Computed values

tetragonal zirconium oxysulfide
functional: DFT (LDA)
mean electron effective mass: 0.42 electron masses